When F4 La2 S1 in R-3m is calculated with DFT (r2SCAN), the one-dimensional rms displacement of La atoms at 298 K is 0.076 Å, the one-dimensional rms displacement of S atoms at 298 K is 0.095 Å and the one-dimensional rms displacement of F atoms at 298 K is 0.108 Å. We ran DFT (r2SCAN) on MgZnSi2As4 in I-4 and found that its one-dimensional rms displacement of Mg atoms at 298 K is 0.110 Å, its one-dimensional rms displacement of Zn atoms at 298 K is 0.109 Å, its one-dimensional rms displacement of Si atoms at 298 K is 0.087 Å and its one-dimensional rms displacement of As atoms at 298 K is 0.089 Å. We ran r2SCAN+U on Ca1 O4 V2 in C222<sub>1</sub> and found that its one-dimensional rms displacement of Ca atoms at 298 K is 0.070 Å, its one-dimensional rms displacement of V atoms at 298 K is 0.057 Å and its one-dimensional rms displacement of O atoms at 298 K is 0.068 Å. When 1T-ZrTe2 in P-3m1 is calculated with r2SCAN+rVV10, the one-dimensional rms displacement of Zr atoms at 298 K is 0.097 Å and the one-dimensional rms displacement of Te atoms at 298 K is 0.090 Å.